Computed values

formula & space group & system & method & remark & result \\
\hline
the gas-phase protolysis MoO2Br2 + CH3CH(CH3)OH → MoO2(CH3CH(CH3)O)Br + HBr & - & - & transition-state theory with Eckart tunneling on PBE0-D3(BJ)//ωB97X-D3(BJ) & the same calculation in ωB97M-V missed its lab check on rates & log10 rate constant (cm3 molecule-1 s-1, 100 °C, high-P limit) -18.4; log10 rate constant (cm3 molecule-1 s-1, 200 °C, high-P limit) -17.8; log10 rate constant (cm3 molecule-1 s-1, 300 °C, high-P limit) -17.4; log10 rate constant (cm3 molecule-1 s-1, 400 °C, high-P limit) -17.1 \\
GaAs & - & antimony replacing arsenic, neutral charge state, defect density 1×10²⁰ cm⁻³ & PBEsol (partly with r2SCAN force constants) + T-matrix and Boltzmann transport & the same calculation in r2SCAN missed its lab check & mean phonon-defect scattering rate τ⁻¹ at a frequency of 0.5 THz 0.0085 ns⁻¹; mean phonon-defect scattering rate τ⁻¹ at a frequency of 1 THz 0.22 ns⁻¹; mean phonon-defect scattering rate τ⁻¹ at a frequency of 1.5 THz 4.6 ns⁻¹; mean phonon-defect scattering rate τ⁻¹ at a frequency of 2 THz 33 ns⁻¹; mean phonon-defect scattering rate τ⁻¹ at a frequency of 3 THz 18 ns⁻¹; mean phonon-defect scattering rate τ⁻¹ at a frequency of 4 THz 3.0 ns⁻¹ \\
Si-substituted ZnO (P63mc, Zn-site dopant fraction 2.08%, dopant density 8.8×10²⁰ cm⁻³) & - & periodically doped with neutral impurities, r2SCAN cell parameters from before doping, excluding SOC & DFT (r2SCAN) & not checked against measurements & rigid-band Fermi level above the CBM of the pristine host at the same electron density 1.471 eV; g(EF) of the undoped host in the rigid-band model at equal electron concentration 2.6e+21 per eV per cm³ \\
(CH3)3CNH2* → CH3C(CH2)(CH3)NH2* + H* on Ru(0001) & - & - & r2SCAN+rVV10//rev-vdW-DF2 & not checked against measurements & reaction energy with each species adsorbed separately -0.42 eV \\
CH3C(CH3)NC(CH3)(O)O* → CH3C(CH3)NC(CH3)O* + O* on Cu(111) & - & - & rev-vdW-DF2 & - & C-O bond length in the transition state (breaking bond) 1.91 angstrom; ν_imag of the transition state (magnitude, slab frozen) 245 1/cm; net atomic Bader charges summed over the adsorbate in the transition state -1.08 e; zero-point vibrational energy correction to the forward reaction barrier -0.04 eV \\
Al3Sc & Pm-3m, no. 221 & oxygen interstitial, most stable position, O coordination: 3 Al + 1 Sc & DFT (r2SCAN) & - & shortest O-Al interatomic distance 1.82 angstrom; shortest O-Sc interatomic distance 2.14 angstrom; separation of the oxygen atom from the closest ideal O-neighboring aluminum lattice site 1.70 angstrom \\
isolated slab with 6 metal-atom layers built from bulk P21/c ZrO2 in the (010) orientation & - & per face and per 27 Å² cell: 2 O exchanged, each for 2 F & r2SCAN+rVV10 & not checked against measurements & surface relaxation of the metal-layer spacing d_1,2 compared with the bulk crystal (first layer outermost, mean of both surfaces) 0.8 %; surface relaxation of the metal-layer spacing d_2,3 compared with the bulk crystal (first layer outermost, mean of both surfaces) 0.1 %; surface relaxation of the metal-layer spacing d_3,4 compared with the bulk crystal (first layer outermost, mean of both surfaces) 0.1 % \\
Pca2_1 HfO2 (001) slab in vacuum (6 cation layers) & - & polar direction [001], 1×2 periodicity, 2 each of OH⁻/H⁺ adsorbed on the positive/negative surface, 2 Hf-site Nd and 1 V_O, all per 52 Å² cell, dopants in the film's center & r2SCAN on r2SCAN+rVV10 geometries & not checked against measurements; the doped film is only metastable & solution energy (taking up hexagonal Nd2O3 and giving off monoclinic HfO2) -0.008 eV per Nd \\
wurtzite Al0.83Sc0.17N with 8.33% In on the cation sublattice & - & fully relaxed, single Al36Sc8In4N48 SQS & hybrid DFT (HSE06) & not checked against measurements & cell length a 3.214 angstrom; unit-cell parameter c 5.067 angstrom \\
bare W(110) & - & Si atom (in Cl2HSi; bonded to H and 2 Cl, and to 4 W of the surface) of reacted SiHCl3 (split into Cl2HSi (on W) and Cl (on W)), coverage 0.88 per nm² & r2SCAN ΔSCF on r2SCAN+rVV10 geometries & its lab check passed, but had no case like this; other products may be lower & Si 2p3/2 core-level binding energy relative to EF (calibrated against one experimental peak) 100.57 eV \\
amorphous InGaZnO_x (In/Ga/Zn molar ratio 2/3/1) & - & In atom (neighbours O at 2.04, 2.12, 2.16 and 2.49 Å; nearest metal Ga at 3.09 Å; 1.72 Å from the defect) with the most spin in its sphere at an O vacancy (charge +1; the missing O was bonded to 2 In and 1 Ga; nearest metals In at 1.7 Å, Ga at 1.8 Å, In at 2.5 Å, Ga at 2.9 Å and Zn at 3.0 Å) & HSE06 on r2SCAN geometries & a learned potential made the glass; this form is never the stable one in HSE06 & s-orbital spin population in the atom's PAW sphere 0.082 electrons; spin-up minus spin-down p occupancy of the atom's PAW sphere 0.058 electrons; d component of the site-projected spin magnetisation (PAW sphere) 0.008 electrons \\
organosilicate glass (SiCOH) with 25% of the bridging O atoms replaced by CH2 (Si32C16O48H32 supercell) & - & reaction Si-O + HF → Si-F + H-O of one molecule with one Si-O bond, for one representative 1.63 Å Si–O bond, attacked Si coordinated by 4 O, leaving O by 2 Si, Si–O–Si angle 144° & r2SCAN+rVV10 & barely checked against measurements; the glass is a bond-switching model; probably about 0.2 eV too low, to judge by coupled cluster on molecules; the highest of 2 saddles & ΔE‡ (relative to the separated gas molecule and glass) 1.02 eV; reaction barrier measured from the molecule's most stable state beside the bond 1.53 eV \\
metal-insulator-metal stack of monoclinic (010) ZrO2 with (001) TiN electrodes and an additional oxygen dose of 5.5 × 10¹⁴ atoms/cm² & - & O atom (bonded to 1 Al at 1.85 Å and 3 Zr at 2.27 to 2.29 Å; bonded to the added Al; 4.4 Å into the monoclinic ZrO2(010) from the electrode's outer plane) at Al on Zr's site (3.4 Å into the monoclinic ZrO2(010) from the electrode's outer plane) in a stack & r2SCAN ΔSCF & atoms' shifts narrowly missed their lab check; one small model of the interface; includes a wider rearrangement of the stack; atoms move off their sites & defect-induced shift in the O 1s binding energy of the same atom 0.64 eV \\
gas-phase reaction Sn(triaz)2 → Sn(triaz) + triaz & - & triaz: 1,3-diisopropyltriazenido & PBE0-D3(BJ) & not checked against measurements & bond dissociation enthalpy at 298 K 273.4 kJ/mol; ΔS of reaction at T = 298 K and p = 1 bar 230 J/(mol K) \\
low-density non-crystalline InGaZnO4 (mass density 5.24 g/cm³) & - & O atom (neighbours Ga at 1.84 Å (which has 3 O), Zn at 1.89 Å (4 O), Ga at 1.91 Å (4 O); 2.87 Å from the defect) at an O vacancy (charge +1; the missing O was bonded to 2 Ga and 1 Zn; nearest metals Ga at 1.6 Å, Ga at 1.8 Å, Zn at 2.0 Å, Zn at 3.1 Å and Ga at 3.7 Å) & LAK on r2SCAN geometries & a learned potential made the glass; this form is never the stable one in HSE06 & s-orbital spin population in the atom's PAW sphere 0.006 electrons; spin-up minus spin-down p occupancy of the atom's PAW sphere 0.058 electrons \\
gas-phase reaction AlMe2(OMe) → AlHMe2 + HCHO & - & - & ωB97M-V//PBE0-D3(BJ) & not checked against measurements; the saddle lies below the separated products & enthalpy of activation at 298 K (one step) 189.1 kJ/mol; one-step Gibbs energy of the transition state relative to the reactants at 298 K and 1 bar 193 kJ/mol; one-step Gibbs energy of the transition state relative to the reactants at 500 K and 1 bar 194 kJ/mol; one-step Gibbs energy of the transition state relative to the reactants at 700 K and 1 bar 195 kJ/mol \\
surface reaction SiCl3I* → SiCl2I* + Cl* on the Ni-terminated δ-Ni2Si(100) surface (axes b < a < c) & - & - & optB88-vdW//rev-vdW-DF2 & the same calculation in rev-vdW-DF2 missed its lab check; the saddle is mainly another motion than the bond's breaking & transition-state energy relative to the adsorbed reactant 0.35 eV; transition-state energy referenced to the vapor-phase reactant -1.00 eV \\
amorphous SnO2 with one added Li atom & - & charge: +1, configurational average over supercells & HSE06 on r2SCAN geometries & not checked against measurements; a learned potential made the glass; may be too low, as a lower state was found & overall barrier to travel 10 Å from the most stable position 1.61 eV \\
one Ag atom on free-standing monolayer 1H-WSe2 with one W vacancy & - & - & rev-vdW-DF2 on r2SCAN+rVV10 geometries & the same calculation in r2SCAN+rVV10 missed its lab check & binding energy at the most stable site, relative to the free atom (positive = bound) 2.75 eV; transition-state energy for penetration relative to the free atom -2.72 eV; most favourable site energy, adatom on the perfect sheet taken as zero -2.17 eV; transition-state energy of through-layer migration, adatom on the pristine layer as reference -2.14 eV \\
NiSi & Pnma, no. 62 & Ni lattice sites left vacant at random, c = 12.0/100 per lattice site, or 24% relative to Ni sites only & DFT (PBEsol) & a cell changed shape, which a film might not allow & density 5.43 g/cc; ΔV/V0 vs. the defect-free crystal with equal site count (uncertainty ≥ 0.5 percentage points) -6.1 % \\
Bi-doped anatase TiO2 with 2 Bi substituting for Ti and 1 oxygen vacancy per 16 formula units & - & lowest-energy configuration found, relaxed to zero stress, space group P-1, parent anatase axes with a ≤ b, single domain at 0 K and constant strain & DFT (PBEsol) & the same calculation in r2SCAN+rVV10 missed its lab check; the anatase cell is partly reconstructed & static relative permittivity εr (lowest principal value) 30.3; intermediate principal static relative permittivity 38.1; largest principal static dielectric constant 52.7 \\
clean silicon (001) 2×1 surface under an equibiaxial in-plane strain of +3.0% & - & reaction Te (adatom) + Si (top layer) → Te (top layer) + Si (adatom) (an adatom's exchange into the top layer), periodic surface cell, 2.51 nm² & r2SCAN+rVV10 & not checked against measurements; a bare dimer is flat rather than buckled in some state; on this stretched face a flat dimer may be lower & energy change of the reaction 0.55 eV; ΔE to the best-site product found 0.34 eV \\
amorphous gallium zinc oxide (Ga:Zn = 1:1 in atomic ratio) with interstitial hydrogen & - & structure 4, 162 atoms per cell & hybrid DFT (HSE06) & a learned potential made the glass; not checked against measurements; the RPA puts such levels lower in energy & conduction band minimum minus the (+1/-1) transition level from the lowest formation energy over sites in each charge state (only the hydride included for -1) -0.25 eV; defect level +1/-1 below EC (positive = below the CBM), with each charge state at its minimum-energy site -0.25 eV \\
In-doped 3C-SiC (F-43m) with 6.25% of the C sites substituted (3.0×10²¹ cm⁻³) & - & periodically doped with neutral impurities, r2SCAN cell parameters from before doping, excluding SOC & DFT (r2SCAN) & not checked against measurements & calculated band gap of the pristine host 1.720 eV \\
3C-SiC & F-43m, no. 216 & silicon–carbon divacancy, 3C polytype, charge 0, spin 1, about C3v symmetry, nucleus: Si with 4 C at 1.83 to 1.91 Å, 1.83 Å from the atom with the most spin, mean of 3 alike & DD-PBE0 on HSE06 geometries & - & spin-up minus spin-down electron count in the atom's Voronoi cell 0.004 electrons \\
MgO & - & Ag_i diffusion, path: the lowest for long-range travel, charge +1 & DFT (r2SCAN) & a rival form or path lies close; not checked against measurements & lowest eigenvalue of the saddle-point elastic dipole tensor relative to the orientation-averaged ground state (positive for lattice expansion) -18.1 eV; middle principal value of the elastic dipole difference between the transition state and the orientational average of the ground state, positive for expansion 6.8 eV; maximum eigenvalue of the elastic dipole difference P_saddle − ⟨Pgs⟩, with ⟨ ⟩ the average over orientations (positive = expansive) 11.4 eV \\
the aqueous cleavage of the P-O bond of PO(OH)2-OSi(OH)3 (a cluster model of phosphosilicate glass) by F⁻ & - & 3 further explicit waters, etchant at 1 mol/L, associative path & LC-ωPBE-D3(BJ)/SMD//B3LYP-D4 & this method missed its lab check & G(reactant complex) − G(separated reactants) at 25 °C -28.9 kJ/mol; Gibbs free energy of the first transition state (P-F bond formation and H transfer) relative to the separated reactants at 25 °C 80.2 kJ/mol; Gibbs free energy change for forming the intermediate adduct from the separated reactants at 25 °C 65.4 kJ/mol; ΔG(separated reactants → TS2) for P–O bond cleavage with transfer of hydrogen at 25 °C 87.5 kJ/mol; G(product complex) − G(separated reactants) at 25 °C -26.3 kJ/mol \\
Si & - & silicon vacancy, total magnetic moment 0 μB for q = 0 and 1 μB for q = -1 & hybrid DFT (HSE06) & the spin is unsure & total mass-weighted distortion ΔQ (0/-1) 2.88 amu^½ Å; maximum ionic displacement between the 0 and -1 charge states 0.23 angstrom \\
amorphous In-Ga-O with In:Ga = 1:5 & - & O atom (bonded to 1 In and 2 Ga; 3.93 Å from the defect) at interstitial H (charge +1; as a hydroxyl; nearest metals Ga at 2.5 Å, Ga at 2.5 Å, Ga at 2.7 Å, Ga at 2.8 Å and Ga at 3.1 Å) & HSE06 on r2SCAN geometries & such values missed their lab check; a learned potential made the glass & ¹⁷O quadrupolar coupling constant C_Q 5.90 MHz \\
β-Ga2O3 & C2/m & N on O's site, on the O site with 3 Ga neighbours at a mean 1.87 Å, net spin 0 μB at charge +1 and 1 μB at charge 0 & HISS & a lower electronic state was found; from an extrapolated curve; such values missed their lab check & ΔE_rel at q = 0, initial geometry q = +1 4.78 eV \\
P_S–V_S complex with the vacancy across the layer in free-standing monolayer 2H-MoS2 & - & - & hybrid DFT (HSE06) & a lower bound, as the guest's own compounds aren't counted; not checked against measurements & formation energy of the defect in its neutral state, Mo-rich, with P from black P 1.83 eV; formation energy of the defect in its neutral state, S-rich, with P from black P 4.75 eV \\
an In dangling bond (backed by two P and one O) near the interface of Al2O3 on In-terminated InP(001) & - & 0.4 Å into the InP from interface 2, the lower cation-terminated (001) face of InP against Al2O3, total charge 0, reaction: In• + H2O → In-OH + H & HSE06 + transition-state theory with a kT/h prefactor & one path at one site in one model; the released atom ends up bonded, not free; the products have a lower arrangement; not checked against measurements & log10 of the ZPE-corrected reverse rate constant in s⁻¹ at 125 °C 8.3; log10 of the ZPE-corrected reverse rate constant in s⁻¹ at 400 °C 10.4 \\